Q: What does HSE06 (relaxed in HSE06) + transition-state theory with r2SCAN prefactors give for a molecule of H2 occupying an interstice of a low-density amorphous InGaZnO4 network (mass density 5.53 g/cm³) (averaged over void-adjacent sites) (remark: a learned potential made the glass; not checked against measurements)?
A: The log10 k, k in s⁻¹, for the lowest-barrier conversion H2 → one H on metal + one hydroxyl, charge state 0, 100 °C is 2.9, the log10 k, k in s⁻¹, for the lowest-barrier conversion H2 → one H on metal + one hydroxyl, charge state 0, 250 °C is 5.3 and the log10 k, k in s⁻¹, for the lowest-barrier conversion H2 → one H on metal + one hydroxyl, charge state 0, 400 °C is 6.6.

Q: What does r2SCAN + transition-state theory give for H interstitial in amorphous In-Zn-O (In:Zn = 1:2) (mean value over the sites) (remark: a learned potential made the glass; not checked against measurements)?
A: The lg(k/s⁻¹) of the lowest-barrier H⁺ hop to a different O at 100 °C, charge state +1 is 3.6, the lg(k/s⁻¹) of the lowest-barrier H⁺ hop to a different O at 250 °C, charge state +1 is 6.4 and the lg(k/s⁻¹) of the lowest-barrier H⁺ hop to a different O at 400 °C, charge state +1 is 8.0.

Task: estimate the r2SCAN + transition-state theory result for an O vacancy holding one H in amorphous In-Zn oxide (In:Zn = 1:1) (mean over sites) (remark: a learned potential made the glass; not checked against measurements; in r2SCAN it would probably ionise first at some sites).
Answer: log10(rate/s⁻¹) at T = 100 °C, hydroxyl formation from H bound to metal, lowest-barrier hop, defect charge +1 -1.9, log10(rate/s⁻¹) at T = 250 °C, hydroxyl formation from H bound to metal, lowest-barrier hop, defect charge +1 2.4 and log10(rate/s⁻¹) at T = 400 °C, hydroxyl formation from H bound to metal, lowest-barrier hop, defect charge +1 4.8

Task: estimate the r2SCAN + transition-state theory result for interstitial H in amorphous Ga-Zn oxide (Ga:Zn = 1:2) (mean over sites) (remark: a learned potential made the glass; not checked against measurements; in r2SCAN it would probably ionise first at some sites).
Answer: log10 k_hop(100 °C) in s⁻¹, minimum-E_a H migration between metal cations, defect charge -1 2.3, log10 k_hop(250 °C) in s⁻¹, minimum-E_a H migration between metal cations, defect charge -1 5.4 and log10 k_hop(400 °C) in s⁻¹, minimum-E_a H migration between metal cations, defect charge -1 7.2

Task: estimate the HSE06 + transition-state theory with r2SCAN prefactors result for two H sitting in one O vacancy of amorphous Ga-Zn oxide having Ga:Zn = 1:5 (mean value over the sites) (remark: a learned potential made the glass; not checked against measurements).
Answer: log10 hop frequency per second over the lowest barrier taking two H bonded to metals to H2, charge 0, 100 °C -10.7, log10 hop frequency per second over the lowest barrier taking two H bonded to metals to H2, charge 0, 250 °C -3.7 and log10 hop frequency per second over the lowest barrier taking two H bonded to metals to H2, charge 0, 400 °C 0.2

Q: What does HISS + transition-state theory with r2SCAN prefactors give for two H sitting in one O vacancy of amorphous In-Ga oxide having In:Ga = 1:2 (mean value over the sites) (remark: a learned potential made the glass; not checked against measurements)?
A: The log10 k_hop(100 °C) in s⁻¹, minimum-E_a H migration between metal cations, defect charge 0 is -1.0, the log10 k_hop(250 °C) in s⁻¹, minimum-E_a H migration between metal cations, defect charge 0 is 3.1 and the log10 k_hop(400 °C) in s⁻¹, minimum-E_a H migration between metal cations, defect charge 0 is 5.3.

Task: estimate the HISS + transition-state theory with r2SCAN prefactors result for interstitial H in amorphous In-Zn oxide (In:Zn = 1:5) (mean over sites) (remark: a learned potential made the glass; not checked against measurements; in r2SCAN it would probably ionise first at some sites; a larger cell would probably lower r2SCAN's barrier at some sites).
Answer: log10 k_hop(100 °C) in s⁻¹, minimum-E_a H migration between metal cations, defect charge -1 -1.1, log10 k_hop(250 °C) in s⁻¹, minimum-E_a H migration between metal cations, defect charge -1 3.0 and log10 k_hop(400 °C) in s⁻¹, minimum-E_a H migration between metal cations, defect charge -1 5.3

Task: estimate the HSE06 (relaxed in HSE06) + transition-state theory with r2SCAN prefactors result for an O vacancy holding two H in amorphous In-Ga-Zn oxide (In:Ga:Zn = 4:2:3) (mean value over the sites) (remark: a learned potential made the glass; not checked against measurements; in r2SCAN it would probably ionise first at some sites; a larger cell would probably lower r2SCAN's barrier at most sites).
Answer: log10 hop frequency per second over the lowest barrier taking two H bonded to metals to H2, charge 0, 100 °C -5.4, log10 hop frequency per second over the lowest barrier taking two H bonded to metals to H2, charge 0, 250 °C 0.0 and log10 hop frequency per second over the lowest barrier taking two H bonded to metals to H2, charge 0, 400 °C 3.0

Task: estimate the HSE06 + transition-state theory with r2SCAN prefactors result for oxygen vacancy in amorphous indium–gallium oxide (In:Ga atomic ratio 1:1) (mean value over the sites) (remark: a learned potential made the glass; not checked against measurements).
Answer: base-10 logarithm of the transition-state-theory rate (per second) for the lowest-barrier vacancy hop, q = +2, 100 °C 3.1, base-10 logarithm of the transition-state-theory rate (per second) for the lowest-barrier vacancy hop, q = +2, 250 °C 6.0 and base-10 logarithm of the transition-state-theory rate (per second) for the lowest-barrier vacancy hop, q = +2, 400 °C 7.6

Task: estimate the DD-PBE0 + transition-state theory with r2SCAN prefactors result for H at an interstitial site in amorphous In-Ga-Zn oxide (In:Ga:Zn = 1:1:2 at. ratio) (mean value over the sites) (remark: a learned potential made the glass; not checked against measurements; in r2SCAN it would probably ionise first at some sites).
Answer: log10 k_hop(100 °C) in s⁻¹, minimum-E_a H migration between metal cations, defect charge -1 2.4, log10 k_hop(250 °C) in s⁻¹, minimum-E_a H migration between metal cations, defect charge -1 5.5 and log10 k_hop(400 °C) in s⁻¹, minimum-E_a H migration between metal cations, defect charge -1 7.2

Task: estimate the DD-PBE0 + transition-state theory with r2SCAN prefactors result for H_O (one H on an O site) in amorphous In-Ga-Zn oxide with In:Ga:Zn = 3:1:1 (mean value over the sites) (remark: a learned potential made the glass; not checked against measurements; in r2SCAN it would probably ionise first at some sites).
Answer: log10(rate/s⁻¹) at T = 100 °C, hydroxyl formation from H bound to metal, lowest-barrier hop, defect charge +1 -1.1, log10(rate/s⁻¹) at T = 250 °C, hydroxyl formation from H bound to metal, lowest-barrier hop, defect charge +1 3.0 and log10(rate/s⁻¹) at T = 400 °C, hydroxyl formation from H bound to metal, lowest-barrier hop, defect charge +1 5.3

Task: estimate the HSE06 (relaxed in HSE06) + transition-state theory with r2SCAN prefactors result for the V_O+H complex in a-GaZnO with Ga:Zn = 1:1 (mean value over the sites) (remark: a learned potential made the glass; not checked against measurements).
Answer: log10 k_hop(100 °C) in s⁻¹, minimum-E_a H migration between metal cations, defect charge +1 -11.9, log10 k_hop(250 °C) in s⁻¹, minimum-E_a H migration between metal cations, defect charge +1 -4.7 and log10 k_hop(400 °C) in s⁻¹, minimum-E_a H migration between metal cations, defect charge +1 -0.7

Task: estimate the HISS + transition-state theory with r2SCAN prefactors result for O-vacancy defect in a-In-Ga-Zn-O of metal composition In:Ga:Zn = 2:3:1 (atomic) (mean value over the sites) (remark: a learned potential made the glass; not checked against measurements; in r2SCAN it would probably ionise first at most sites; a larger cell would probably lower r2SCAN's barrier at most sites).
Answer: base-10 logarithm of the transition-state-theory rate (per second) for the lowest-barrier vacancy hop, q = 0, 100 °C -15.8, base-10 logarithm of the transition-state-theory rate (per second) for the lowest-barrier vacancy hop, q = 0, 250 °C -7.3 and base-10 logarithm of the transition-state-theory rate (per second) for the lowest-barrier vacancy hop, q = 0, 400 °C -2.6

Q: What does r2SCAN + transition-state theory give for H_O (one H on an O site) in amorphous In-Ga-Zn oxide with In:Ga:Zn = 5:1:3 (mean value over the sites) (remark: a learned potential made the glass; not checked against measurements; in r2SCAN it would probably ionise first at some sites)?
A: The log10 k_hop(100 °C) in s⁻¹, minimum-E_a H migration between metal cations, defect charge +1 is -10.6, the log10 k_hop(250 °C) in s⁻¹, minimum-E_a H migration between metal cations, defect charge +1 is -3.8 and the log10 k_hop(400 °C) in s⁻¹, minimum-E_a H migration between metal cations, defect charge +1 is 0.1.

Task: estimate the DD-PBE0 + transition-state theory with r2SCAN prefactors result for H at an interstitial site in amorphous In-Ga-Zn oxide (In:Ga:Zn = 2:1:2 at. ratio) (mean value over the sites) (remark: a learned potential made the glass; not checked against measurements; only 4 of 28 sites gave a value; in r2SCAN it would probably ionise first at some sites; a larger cell would probably lower r2SCAN's barrier at most sites).
Answer: log10(rate/s⁻¹) at T = 100 °C, hydroxyl formation from H bound to metal, lowest-barrier hop, defect charge -1 -7.2, log10(rate/s⁻¹) at T = 250 °C, hydroxyl formation from H bound to metal, lowest-barrier hop, defect charge -1 -1.3 and log10(rate/s⁻¹) at T = 400 °C, hydroxyl formation from H bound to metal, lowest-barrier hop, defect charge -1 2.0

Task: estimate the r2SCAN + transition-state theory result for the V_O+H complex in a-InGaO with In:Ga = 3:1 (mean value over the sites) (remark: a learned potential made the glass; not checked against measurements; in r2SCAN it would probably ionise first at some sites).
Answer: log10 k_hop(100 °C) in s⁻¹, minimum-E_a H migration between metal cations, defect charge +1 -9.0, log10 k_hop(250 °C) in s⁻¹, minimum-E_a H migration between metal cations, defect charge +1 -2.7 and log10 k_hop(400 °C) in s⁻¹, minimum-E_a H migration between metal cations, defect charge +1 0.8